Formula; Case; Theory; Remark; Passivation reaction energy (negative if exothermic) exchanging atoms with α-rhombohedral B and Si (Fermi level at mid-gap of Si) [eV]
SiO2/Si(001) (model 3); Si dangling bond (backed by three Si, a centre of the Pb family) with B in place of the Si near the interface, 0.9 Å from interface 1 on the Si side; HISS; "one site in one model; not checked against measurements"; 0.10